DFT results

When Y2LuAlO (P4/mmm) (at 5 GPa) is calculated with HSE06 hybrid DFT (remark: without LO-TO splitting), the ω_max(Γ) is 459 1/cm.
When A15 Mo3Sn (-3% equibiaxial strain in (001)) is calculated with CHGNet 0.3.0 (machine-learned potential) (remark: without LO-TO splitting), the ω_max(Γ) is 198 1/cm.
When AsAuSr2 (Fm-3m, no. 225) is calculated with PET-OMAD-S (machine-learned potential) (remark: without LO-TO splitting), the ω_max(Γ) is 127 1/cm.
When CdCsP (P-6m2, no. 187) is calculated with r2SCAN meta-GGA (remark: without LO-TO splitting), the ω_max(Γ) is 264 1/cm.
When AsGe2P2SbZn2 (P1, no. 1) (+2.4% equibiaxial strain in (001)) is calculated with MACE-MPA-0+D3(BJ) (machine-learned potential) (remark: without LO-TO splitting), the ω_max(Γ) is 345 1/cm.
When AgAuBr6 (R-3, no. 148) is calculated with WC (remark: doubtful: it relaxed to a cell whose proportions differ from the given one's by over 8%; without LO-TO splitting), the ω_max(Γ) is 198 1/cm.
We ran GGA-PBEsol on Ag2Au (I4/mmm, no. 139) (with the lattice vectors of Pd2Au) (remark: without LO-TO splitting) and found that its ω_max(Γ) is 203 1/cm.
When CdHg2STe2 (C222, no. 21) is calculated with PET-OMAD-S (machine-learned potential) (remark: without LO-TO splitting), the ω_max(Γ) is 212 1/cm.
We ran r2SCAN meta-GGA on InGa2AlSb4 (I-4) (+1% uniaxial strain along [110]) (remark: without LO-TO splitting) and found that its ω_max(Γ) is 298 1/cm.
We ran rVV10 on Bi2Ga2STe5 (R3m) (remark: without LO-TO splitting) and found that its ω_max(Γ) is 201 1/cm.
We ran HSE12 on Lu (P63/mmc) (remark: without LO-TO splitting) and found that its ω_max(Γ) is 124 1/cm.
When ilmenite-type zinc metastannate (uniaxial [0001] strain of +3.6%, laterally clamped) is calculated with HISS (remark: without LO-TO splitting), the ω_max(Γ) is 660 1/cm.
We ran LDA+SOC on H4PtSr2 (I4/mmm, no. 139) (+1% equibiaxial strain in (001)) (remark: without LO-TO splitting) and found that its ω_max(Γ) is 2007 1/cm.
We ran B3LYP on KO2Tl (R-3m, no. 166) (remark: without LO-TO splitting) and found that its ω_max(Γ) is 427 1/cm.
We ran GGA-PBEsol on TaTi3Mo4 (Pmmm) (remark: without LO-TO splitting) and found that its ω_max(Γ) is 256 1/cm.
When K3Na2P2Rb (P3m1, no. 156) (with the lattice vectors of RbK3Na2As2) is calculated with HSE06 hybrid DFT (remark: without LO-TO splitting), the ω_max(Γ) is 173 1/cm.